First-principles data

formula; symmetry; theory; remark; energy of mixing from Cu2AgSn and Au2AgSn in the Fm-3m structure [meV/atom]
CuAu₃Ag₂Sn₂; Pn-3m; r2SCAN; doubtful: the cell and its end members may not have kept one structure; 30.39